{"compound": "AgAlSnS₄", "space_group": "P4₃22, #95", "method": "r²SCAN", "volume [Å³/atom]": 20.7}
{"compound": "PrIr2Zn4", "space_group": "P42/mnm", "system": "(100) surface", "method": "r²SCAN", "surface energy [J/m2]": 1.25}
{"compound": "Gd3Hg5", "space_group": "Cmcm", "system": "(111) surface", "method": "RPBE", "remark": "on (111), next to Gd", "energy of NH3's fragments side by side in RPBE [eV]": -0.80}
{"compound": "alpha-MgPd₃", "system": "point defect Nᵢ", "method": "r²SCAN", "binding energy of one added N atom [eV]": -1.06, "volume that one added N atom takes up [Å³]": 10.3, "change of the cell's net moment with one N atom added [μB]": 0.00}
{"compound": "MgTa₂N₄", "space_group": "Cmcm, #63", "system": "point defect Cᵢ", "method": "the study of a defect (r2SCAN, against HSE06's band edges)", "defect's formation energy in mid-gap, under the growth that favours it [eV]": -0.56, "interstitial's formation energy in mid-gap, from its element [eV]": -0.56}
{"compound": "AgTeO₃", "space_group": "P2₁/m, #11", "method": "r2SCAN+rVV10", "volume [Å³/atom]": 13.6}
{"compound": "Y₃Mg₂Pd₃", "space_group": "P6₃/mcm, #193", "method": "r²SCAN", "shear modulus [GPa]": 24, "Young's modulus [GPa]": 64}
{"compound": "Hf₃Ge", "space_group": "P4₂/n, #86", "method": "r²SCAN", "shear modulus [GPa]": 68, "Young's modulus [GPa]": 174}
{"compound": "Cu₃VTe₃Se", "space_group": "R3m, #160", "method": "r2SCAN+rVV10", "electrons' distance to the next band at their edge [eV]": 0.31, "holes' least distance to the next band, among the states near their edge [eV]": 0.14, "hole mass in the lightest direction [mₑ]": 0.39, "hole mass in the heaviest direction [mₑ]": 0.72, "distance from the holes' edge to the other spin's [eV]": 0.00, "holes' distance to the next band at their edge [eV]": 0.19}
{"compound": "Zr8GeSi7", "space_group": "P-1", "method": "r²SCAN", "shear modulus [GPa]": 95, "Young's modulus [GPa]": 235}
{"compound": "Y₄SiC₂(001) surface", "space_group": "Cmcm, #63", "method": "r2SCAN+rVV10", "work function [eV]": 3.05}
{"compound": "Sc4AsTe3", "space_group": "Cmmm", "method": "r²SCAN", "density [g/cm³]": 5.44, "energy above competing phases [meV/atom]": 48, "cohesive energy [eV/atom]": 4.61, "states at Fermi level [per eV per atom]": 0.55}